Computed values

Crystal, Symmetry, Theory, me* [mₑ]
tetragonal LiIn2AsS2, #119, DFT (LDA), 0.10